Simulation summary

Ru(0001)-(2×2) with 0.25 ML of O in hcp sites, C atom (bonded to H, O and C, and to Ru of the surface) of intact adsorbed butanal, adsorbed at a surface density of 0.99 × 10¹⁴ per cm²; r2SCAN on r2SCAN+rVV10 geometries; Bader charge of C (ground state) 0.41 e; Bader charge of C (with the core hole, counting its charge) -0.51 e; adsorbate's gain of Bader electrons with the core hole (which overstates the charge transfer) 0.82